When Ir₄PdTa₃ (space group P4/mmm, No. 123) is calculated with r2SCAN, the formation energy is -0.6 eV per atom.
We ran r2SCAN on Rb2LiScF6 (space group P63mc) and found that its formation energy is -3.6 eV per atom.
When CsK2AuO (space group I4/mcm) is calculated with r²SCAN+rVV10, the density is 4.59 g/cm³ and the cohesive energy is 2.64 eV/atom.
When BiF₇Lu₂O (space group Cm, No. 8) is calculated with HSE06, the volume is 14 Å³ per atom.
When AuGe₂Pt₃Tb₂ (space group P2₁, No. 4) (non-spin-polarized) is calculated with PBE, the formation energy is -0.9 eV per atom.
We ran PBEsol on CuFe₂LiSe₂Te₂ (space group P222₁, No. 17) and found that its largest atomic moment is 2.88 μB, its magnetisation is 0.00 T, its size of the spin polarisation at Fermi level is 0.0 % and its lead of parallel spins over the best other order is -345 meV per magnetic atom.
We ran HSE06 on AsBa₄F₁₁ (space group I4, No. 79) and found that its net magnetic moment is 0.0 μB per atom.
When FeMnRb₃Se₄ (space group Cmm2, No. 35) is calculated with r2SCAN, the volume is 33 Å³ per atom.
We ran the learned potential PET-MAD (on structures that it relaxed and DFT didn't) on cryolite (AlF₆Na₃) (ion: Na, by: vacancy) and found that its migration barrier for Na by vacancies along the easiest path, by a learned potential is 0.39 eV and its migration barrier for Na by vacancies in all three directions, by a learned potential is 0.47 eV.
We ran HSE06 on Na₄O₄Si (space group C2/c, No. 15) and found that its theoretical least direct gap is 5.01 eV.
We ran AFQMC on the volume (with the RPA's size correction and r²SCAN's curve) on BaSrZrTiN4 (space group P4mm) and found that its volume by AFQMC is 16.34 Å³ per atom and its bulk modulus by AFQMC is 106 GPa.
We ran LAK on Si (space group P4₂/ncm, No. 138) and found that its formation energy is 0.1 eV per atom.